Simulation summary

| Compound | Symmetry | Case | Method | Remark | Result | expt. |
|---|---|---|---|---|---|---|
| intermetallic MgScIr4 | No. 216 | -1% uniaxial strain along [111] | HSE12s+SOC | - | electronic DOS in a window of about ±0.2 eV centered on the Fermi energy 0.699 states/eV per atom | - |
| barium manganese oxide (Ba5Mn5O13) | No. 83 | - | r²SCAN | - | electronic DOS in a window of about ±0.4 eV centered on the Fermi energy 0.103 states/eV per atom; spin polarisation in the vicinity of the Fermi level 99.20 %; maximum local spin moment 3.352 μB | - |
| intermetallic ScMn2Ga4 | No. 139 | - | HISS | - | calculated band gap 0.00 eV | - |
| carbon dioxide phase I | - | - | r2SCAN+rVV10 | doubtful | a-axis lattice constant 5.442 Å | a = 5.64 Å (cubic) |